First-principles data

With LAK on r2SCAN geometries, we obtain for an In atom (bonded to 5 O at 2.03 to 2.30 Å) in amorphous InGaZnO4 of low density (4.75 g/cm³) (defect-free, quenched sample 8) (remark: such values missed their lab check, which had only other elements; a learned potential made the glass) a QCC C_Q for In-115 of -175 MHz.